First-principles data

- [Cu(C6H5O2)(H2O)3]⁺ cation in water, square pyramidal, doublet, ligand bound by 1 phenolic O and 1 phenolic OH, protonated at coordinated phenolic O; ligand, in any protonation state: catecholate: B3LYP-D4/C-PCM with 12 explicit outer waters (remark: a structure keeps a stray imaginary mode) mean bond length from Cu to the ligand's phenolic O 1.956 Å, mean bond length from Cu to the ligand's phenolic OH 2.026 Å, Cu–water bond distance (avg.) 2.096 Å, number of H-bonds donated to outer-shell waters 7, number of HOH···solute hydrogen bonds from the outer waters 3
- gaseous AsEt⁻, doublet, anion of: ethylarsenic: ωB97X-D3(BJ) zero-point energy correction 1.738 eV, minimum harmonic frequency ω_min 234 cm-1, max. harmonic vib. freq. 3110 cm-1
- gaseous ZnCl(OtBu)⁺, doublet, cation of: (tert-butoxo)chlorozinc: ωB97X-D3(BJ) zero-point energy correction 3.409 eV
- clean TiN(100) vs. a-SiO2 with 4.1 OH/nm², initial uptake of (benzene)(1,3-cyclohexadiene)ruthenium after the inhibitor (dimethylamino)trimethylsilane (100 Pa; a layer with a one-molecule gap in each cell wherever it stays), precursor at 10 Pa: transition-state theory on optB88-vdW//r²SCAN+rVV10 (no better than guessing on published processes) (remark: r2SCAN+rVV10 missed its lab check on sticking probabilities; first steps on ideal surfaces, not a film's selectivity; one patch of a glass that a learned potential made; the limits are for a further step that takes 1 s or no time; the slab has a lower form; this approach missed its lab check on selectivity; uptake on SiO2 is rough; uptake on TiN(100) may be too high) lower limit of the base-10 logarithm of the rate of uptake on TiN(100) relative to that on SiO2 at 150 °C 11.0, lower limit of the base-10 logarithm of the rate of uptake on TiN(100) relative to that on SiO2 at 250 °C 9.9, upper limit of the common logarithm of the ratio of the uptake rate on the (100) surface of TiN to that on SiO2 at 150 °C 17.2, upper limit of the common logarithm of the ratio of the uptake rate on the (100) surface of TiN to that on SiO2 at 250 °C 17.6
- amorphous In-Ga-Zn-O (In:Ga:Zn = 4:1:1), O atom (bonded to 3 In; 2.76 Å from the defect) at an O vacancy holding one H (charge -1; as H on metal; the missing O was bonded to 3 In and 1 Ga; nearest metals In at 2.2 Å, In at 2.2 Å, Ga at 2.6 Å, In at 2.9 Å and In at 3.0 Å): DFT-r2SCAN (remark: not checked against measurements; a learned potential made the glass; metals trap two of the electrons, and in HSE06 such forms are almost never as stable as charge +1; includes a lasting rearrangement of the glass; without the cell's charged background, about 0.2 eV higher per unit of positive charge; with the core hole its sign may differ) initial-state ΔBE(O 1s) vs. the O mean in the defect-free film -0.07 eV, change in the atom's initial-state O 1s binding energy on introducing the defect 0.11 eV
- bare Ge(001)-2×1 surface, reaction PH3(g) → PH2* + H* (dissociative adsorption) at neighbouring atoms of two dimers in one row (bare Ge and bare Ge), 2.56 nm² cell: r²SCAN+rVV10 new P-Ge bond length in the product 2.35 Å, new H-Ge bond length in the product 1.54 Å
- wurtzite AlN with Sc on 50% of the cation sites, (0001) film at +2% biaxial strain, one quasi-random Al24Sc24N48 cell, single domain: DFT-r2SCAN (remark: not checked against measurements) stiffness tensor element c11 276 GPa, stiffness tensor element c12 159 GPa, stiffness tensor element c13 134 GPa, stiffness tensor element c33 111 GPa, stiffness tensor element c44 132 GPa
- Hf single atom + V_Se(top) + V_Se(bottom), nearest pair, in free-standing 1T-PtSe2 monolayer: r²SCAN+rVV10 (remark: not checked against measurements; a trap on the path costs more to leave) through-sheet diffusion barrier from where the atom lands 1.06 eV
- NH3* + F* → NH2* + HF* on Mo(111): harmonic transition-state theory on RPBE//rev-vdW-DF2 (remark: a lower minimum lies just before the saddle) log10 k_fwd (s⁻¹ per site, unit coverages) at 200 °C 0.6, log10 k_fwd (s⁻¹ per site, unit coverages) at 300 °C 2.6, log10 k_fwd (s⁻¹ per site, unit coverages) at 400 °C 3.9
- reaction Si(CF3)F⁺(g) → Si(CF3)(g) + F⁺(g): ωB97M-V//ωB97X-D3(BJ) (remark: not checked against measurements) 0 K dissociation energy 14.06 eV
- wurtzite GaN (P63mc), Ni on Ga's site, charge -1, spin 1, about C1 symmetry, nucleus: N with 3 Ga at 1.90 to 1.92 Å and 1 Ni at 2.01 Å, 2.01 Å from the atom with the most spin, the lower in isotropic coupling's size of 2 such: r²SCAN on HSE06 geometries C_Q(¹⁴N) -0.82 MHz, spin-up minus spin-down electron count in the atom's Voronoi cell 0.080 electrons
- the reaction CH3CH2OH* → CH3CH2O* + H* on Ru(0001) precovered with 1.9 (EtCp) per nm², 1.59 nm² cell: RPBE//rev-vdW-DF2 (remark: any barrier to entering the layer is left out) energy of the activated complex relative to the reactant in the gas phase 1.03 eV